Computed values

At the SevenNet-l3i5 (machine-learned potential) level, Cu2Ir2SO5 (Cm) (remark: doubtful: it relaxed to a cell whose proportions differ from the given one's by over 8%) shows a G_VRH of 22.40 GPa, an E_VRH of 61.78 GPa, a highest phonon frequency at q = 0 for the cell used in the calculation of 556.4 cm⁻¹, an energy relative to the composition-weighted average of IrCuO3 and IrCuS3 in their C2/m forms of 60.78 meV/atom, a polycrystalline Poisson's ratio ν (Hill average) of 0.379 and a longitudinal acoustic velocity (polycrystalline average) of 3.783 km s⁻¹.
At the r2SCAN level, NbVSr2O6 (C2/m) shows an average DOS within approximately ±0.4 eV of the Fermi level of 0.193 states/eV per atom, a DOS spin polarization near EF of 96.81 % and a largest local magnetic moment (spin contribution) of 1.503 μ_B.